| formula | symmetry | system | method | remark | result |
|---|---|---|---|---|---|
| monoclinic HfO₂ | - | vacancy–H complex (v_{O}–Hᵢ), charge +1, at a 3-fold site of O, C1 symmetry, local vibrational mode: the 2nd highest of 2 | r2SCAN | the H fills the vacancy | harmonic wavenumber 1112 cm-1 |
| bare Co(0001) | - | reaction [C4H9S]* + HfCl4 → Cl* + [C4H9S]HfCl3 at a full inhibitor layer of butanethiol (bound by BuSH → C4H9S* + ½ H2; 6.1 per nm²), 1.47 nm² cell, gas at 10 Pa | transition-state theory on rev-vdW-DF2//r2SCAN+rVV10 | not checked against measurements; a higher saddle may lie on the way; an inhibitor lifts off the surface, over an unknown barrier; an unconfirmed saddle; the separated products may be too high; with estimated vibrations | log10 of the net rate per site in s⁻¹, ignoring competing reactions (150 °C) -22.7; log10 of the net rate per site in s⁻¹, ignoring competing reactions (250 °C) -18.4; log10 of the net rate per site in s⁻¹, ignoring competing reactions (350 °C) -15.6 |
| Zn in place of one Al atom 5.8 Å below the Al-terminated RuAl(100) surface | - | - | BEEF-vdW on rescaled rev-vdW-DF2 geometries | the same calculation in rev-vdW-DF2 missed its lab check on pure metals | substitution energy (Zn taken from solid Zn, Al returned to solid Al) 1.73 eV |
| amorphous Si₃N₄ surface with 4.3 NH₂ nm⁻² and 4.3 NH nm⁻² | - | reaction [C4H7O2]* + MoO2Cl2 → Cl* + [C4H7O2]MoO2Cl at a full inhibitor layer of butanoic acid (bound by nPrCOOH + NH2* → C4H7O2* + NH3; 4.3 per nm²), simulation cell cross-section 1.16 nm² | r2SCAN+rVV10 | not checked against measurements; a higher saddle may lie on the way; from a constrained structure, not a true saddle; its edge-sharing tetrahedra may be unusually reactive; one patch of a glass that a learned potential made; other bonds change too; the slab has a lower form; the true top may be higher | transition-state energy (relative to the separated reactants) 2.37 eV; activation barrier (from the adsorbed state) 3.34 eV |
| atomic F adsorbed on Si(111), with one OH on each top Si atom | - | coverage 0.87 per nm² | r2SCAN+rVV10 | an idealized termination; a bond of the surface opens | net Bader charge on the adsorbate -0.90 e; vacuum level shift on adsorption 0.28 eV; magnitude of the adsorbate's Hirshfeld spin moment 0.03 μB |
| tetragonal (P42/nmc) ZrO₂ co-doped with La on 3.12% and Gd on 3.12% of the cation sites, with compensating vacancies on 1.56% of the O sites | - | zero stress, one Zr₃₀LaGdO₆₃ special quasirandom structure (SQS) | HSE06 | not checked against measurements; 4f levels left out | calculated band gap (counting any defect levels) 5.67 eV |
| IrH(PF₃)₄ on Ir(111) | - | - | rev-vdW-DF2 | this method missed its lab check; some starts fell apart, so it may be short-lived | adsorption energy (negative if bound) -0.65 eV; formation energy (against Ir(s), HF(g), PH3(g) and H2(g)) -8.26 eV |
| α-cristobalite SiO2(101) with 2.4 OSiMe3 and 2.4 OH per nm² | - | O atom (in C2H4O; bonded to C, and to Si of the surface; accepting an H bond from O) of reacted MeCHO (turned into C3H7O (with CH3 from the slab, on Si)), coverage 0.61 per nm² | r2SCAN ΔSCF on r2SCAN+rVV10 geometries | not checked against measurements; one of several forms of this termination; other products may be lower | core-level O 1s binding-energy shift (relative to O bonded to C in gaseous MeCHO) -1.50 eV; initial-state part of the O 1s shift (relative to O bonded to C in gaseous MeCHO) -0.07 eV; final-state (screening) part of the O 1s shift (relative to O bonded to C in gaseous MeCHO) -1.43 eV |
| amorphous InGaZnO4 of low density (4.75 g/cm³) | - | O atom (neighbours Zn at 2.06 Å (which has 4 O), In at 2.07 Å (4 O), In at 2.09 Å (5 O)), defect-free, quenched sample 4, 1 eV broadening, energy scale calibrated to ZnO's measured peak | r2SCAN with half a core hole | not checked against measurements; a learned potential made the glass | peak cross-section of the O K-edge absorption (1st of 4 peaks) 1.00 Mb; peak cross-section of the O K-edge absorption (2nd of 4 peaks) 0.61 Mb; peak cross-section of the O K-edge absorption (3rd of 4 peaks) 0.71 Mb; peak cross-section of the O K-edge absorption (4th of 4 peaks) 0.60 Mb |
| gaseous GeH3(NCO) | - | name: (isocyanato)germane | ωB97X-D3(BJ) | - | Ge-H distance (center to ligand) 1.531 Å; Ge-N distance 1.838 Å; smallest H-Ge-H angle 111 degrees; largest H-Ge-H angle 112 degrees; smallest H-Ge-N angle 107 degrees; largest H-Ge-N angle 108 degrees |
| hydroxyl-terminated α-Al₂O₃(0001), 15.3 bridging OH per nm² | - | reaction O-H* + ZrCl4 → O-ZrCl3* + HCl (first ligand exchange), periodic surface cell, 1.37 nm² | r2SCAN+rVV10 | - | H-Cl distance at the transition state (a bond that the reaction forms) 1.39 Å; Zr-O distance at the transition state (a bond that the reaction forms) 2.28 Å; O-H distance at the transition state (a bond that the reaction breaks) 1.54 Å; Zr-Cl distance at the transition state (a bond that the reaction breaks) 2.94 Å; lower bound on the transition state's imaginary frequency 215 cm-1 |
| uncovered (110) face of molybdenum | - | surface Mo atom (bonded to 10 Mo, and to O of the adsorbate; 0.1 Å above the adsorbate-free surface's top heavy atom) beside the adsorbed product of the step CoCp(CO)2 → Co(C5H5)(CO)* + CO*, θ = 0.89 nm⁻² | PBEsol ΔSCF on r2SCAN+rVV10 geometries | its lab check passed, but had no case like this; the product may have lower forms | core-level Mo 3d5/2 binding energy (from the Fermi level, calibrated to one measured line) 227.85 eV; core-level Mo 3d5/2 binding-energy shift (relative to the substrate's own line) -0.04 eV |
| gas-phase dissociative ionization e⁻ + Si(NMe2)(OMe)2 → Si(NMe2)(OMe) + OCH3⁺ (rearranged) + 2 e⁻ | - | - | CCSD(T)//ωB97X-D3(BJ) | not checked against measurements | thermochemical threshold energy at 0 K 9.92 eV |
| gas-phase reaction RuCpEt(CO)2 → RuCp(CO)2 + Et | - | - | a collision-limit estimate on ωB97M(2)//PBE0-D3(BJ) | not checked against measurements | log10 of an upper bound on the high-pressure rate constant in s⁻¹ (200 °C) -6.0; log10 of an upper bound on the high-pressure rate constant in s⁻¹ (300 °C) -1.4; log10 of an upper bound on the high-pressure rate constant in s⁻¹ (400 °C) 1.8 |
| wurtzite AlN with B on 16.7% of the cation sites, with the dopants filling adjacent basal planes in turn | - | stress-free, Al40B8N48 cell, lowest unconstrained path found for polarization reversal in 48 formula units | HSE06 on r2SCAN+rVV10 geometries | - | calculated band gap (at the transition state) 4.71 eV |
| gaseous V(OMe)3⁻ | - | quartet, anion of: trimethoxovanadium | ωB97X-D3(BJ) | - | V-O distance (center to ligand) 1.915 Å; O-V-O angle 119 degrees |
| gas-phase reaction SiBr(OMe)3 → SiBr(OMe)2 + OMe | - | - | r2SCAN-D4//PBE0-D3(BJ) | not checked against measurements | bond dissociation enthalpy at 298 K 466.7 kJ/mol |
| gas-phase reaction SiH3I → SiH2 + HI | - | - | transition-state theory on CCSD(T)//PBE0-D3(BJ) with Lindemann falloff | the same calculation in ωB97M-V missed its lab check on main-group rates; the saddle lies below the separated products | log10 of the rate constant in s⁻¹ (300 °C, in 100 Pa of N2) -13.5 |
| gas-phase abstraction TiCpCl3 + SiH3 → TiCpCl2 + SiH3Cl | - | - | PBE0-D3(BJ)//ωB97X-D3(BJ) | the same calculation in ωB97M-V missed its lab check on transition metals' reaction enthalpies | reaction enthalpy at 298 K -105.2 kJ/mol |
| pristine (101) facet of anatase TiO₂ | - | C atom (in C5HF6O2; bonded to O and 2 C; one of 2 alike) of reacted hexafluoroacetylacetone (enol) (split into C5HF6O2 (on Ti) and H (on O)), θ = 0.86 nm⁻² | PBEsol ΔSCF on r2SCAN+rVV10 geometries | its lab check passed, but had no case like this; other products may be lower; less sure, as electrons probably drifted into a level that the hole pulls down | core-level C 1s binding energy (from the vacuum level of the adsorbate-free surface, calibrated to one measured line) 292.77 eV |
| TS1 for Ga–O cleavage by H₃PO₄ in the Ga₂O₃ cluster model GaF₂(H₂O)-OGa(OH)₂(H₂O) in aqueous solution | - | 3 further explicit waters, etchant at 1 mol/L, a path on which the metal first binds the new group; at this point: Ga-O forms | B3LYP-D4/C-PCM | - | Ga-O distance (bond to the leaving group) 1.944 Å; magnitude of the imaginary frequency 60 cm-1; Ga-O distance (forming bond) 2.879 Å; angle between the forming bond and the bond to the leaving group 77 degrees |
| transfer of one hydrogen atom from adsorbed Mo(NH)Cl to the Mo/N-terminated β-Mo₂N(001) surface to leave adsorbed MoNCl | - | - | optB88-vdW//rev-vdW-DF2 | the same calculation in rev-vdW-DF2 missed its lab check | activation barrier from the adsorbed reactant 1.12 eV |
| CH₂CCH₂* on Si-terminated NiSi₂(111) | - | - | detailed balance with unit sticking on rev-vdW-DF2 | this method missed its lab check on binding energies | log10 of the desorption rate constant in s⁻¹ (200 °C) -2.7; log10 of the desorption rate constant in s⁻¹ (300 °C) 0.9; log10 of the desorption rate constant in s⁻¹ (400 °C) 3.5 |
| two-atom system of uncharged Cl and Ta in free space | - | collision treated classically, repulsive wall only, lowest state found, as a function of relative translational energy | scalar-relativistic PBE0 | not checked against measurements | momentum-transfer cross section (at 100 eV) 4.14 Å²; momentum-transfer cross section (at 300 eV) 2.55 Å²; momentum-transfer cross section (at 1000 eV) 1.35 Å²; momentum-transfer cross section (at 3000 eV) 0.698 Å² |
| H interstitial in amorphous In-Ga-Zn-O (In:Ga:Zn = 3:1:1) | - | model 4 (168 atoms/cell) | HISS + transition-state theory with r2SCAN prefactors | a learned potential made the glass; the activation energy is too high, to judge by measurements; the highest saddle's energy is only estimated | log10 of the defect's diffusivity in cm²/s (charge +1, at 100 °C) -16.4; log10 of the defect's diffusivity in cm²/s (charge +1, at 200 °C) -13.3; log10 of the defect's diffusivity in cm²/s (charge +1, at 300 °C) -11.2; log10 of the defect's diffusivity in cm²/s (charge +1, at 400 °C) -9.8 |
| RuF adsorbed on Ru(0001) precovered with 3.9 C per nm² | - | 1.02 nm² cell | rev-vdW-DF2 | this method missed its lab check on clean surfaces; the search may have missed a lower arrangement of the layer | formation energy (against Ru(s), HF(g) and H2(g)) 0.40 eV; change in adsorption energy from the clean surface (positive if weaker) 0.15 eV |
| C | Fd-3m | Hf on C's site, neutral | HSE06 (partly with r2SCAN force constants) + T-matrix and Boltzmann transport | the same calculation in r2SCAN missed its lab check; rough, as it's largely extrapolated to long waves; from a small supercell, whose images affect the defect strongly | lattice thermal conductivity at 300 K (1e21 defects/cm³) 77.8 W/(m K) |
| W adatom on a free-standing 1T-SnS₂ monolayer with a nearest-neighbour S divacancy across the layer, one vacancy in the top and one in the bottom face | - | where the atom settles on the sheet | r2SCAN+rVV10 | this method missed its lab check | distance from the sheet's mid-plane 1.19 Å |
| hexagonal La2O3 | P-3m1 | Al on La's site, charge -1, spin 1/2, about Cs symmetry | r2SCAN on HSE06 geometries | the cell is far too small for this state | net spin on all the Al atoms 0.00 electrons; net spin on all the La atoms 0.56 electrons; net spin on all the O atoms 0.44 electrons |
| otherwise clean Si(001)-2×1 with one C atom substituted at the nearest equivalent top-layer site that is not bonded to the site | - | reaction SiH2* → SiH* + H* (decomposition of an adsorbed fragment; the group's H moves to a surface Si atom that is two bonds from its site) bridging the two atoms of one dimer (Si and Si), periodic surface cell, 2.36 nm² | rev-vdW-DF2//r2SCAN+rVV10 | r2SCAN+rVV10 missed its lab check on barriers; the path was followed in a higher electronic state | activation barrier 1.04 eV; reverse barrier 0.88 eV |
| bare NiAl (110) substrate | - | surface Ni atom (bonded to 6 Al and 4 Ni, and to Hf of the adsorbate; 0.2 Å below the adsorbate-free surface's top heavy atom) beside intact adsorbed HfCl4, θ = 1.08 nm⁻² | r2SCAN+rVV10 | - | shortest bond length Ni-Al 2.41 Å; longest bond length Ni-Al 2.52 Å; shortest bond length Ni-Ni 2.76 Å; longest bond length Ni-Ni 2.88 Å; bond length Ni-Hf (to the adsorbate) 2.39 Å |
| amorphous SiOCN with 11% H (modelled as Si40O40N18C10H14) | - | one H2 molecule, at one cell's bottleneck, in a ring of 8 Si, 1 C, 2 N and 5 O atoms, centred 2.15 Å from the nearest atom of the undisturbed glass, closest contact H to H 2.09 Å, at the transition state | r2SCAN+rVV10 | the glass is a bond-switching model; the top is approximate, as no saddle converged | Bader charge of the molecule 0.00 e; bond length in the molecule 0.743 Å; largest displacement of an atom of the glass 0.10 Å; strain energy of the glass 0.01 eV |